DFT results

1. clean Ir(111) surface, surface Ir atom (bonded to 9 Ir, and to Ti of the adsorbate; level with the adsorbate-free surface's top heavy atom) beside intact adsorbed TiI4, adsorption density 0.98 nm⁻²: RPBE ΔSCF on r2SCAN+rVV10 geometries (remark: its lab check passed, but had no case like this; partly dissociated, with a bond stretched by over 18%; at best metastable, as a reacted form is lower) core-level Ir 4f7/2 binding energy (from the Fermi level, calibrated to one measured line) 60.53 eV, core-level Ir 4f7/2 binding-energy shift (relative to the substrate's own line) -0.28 eV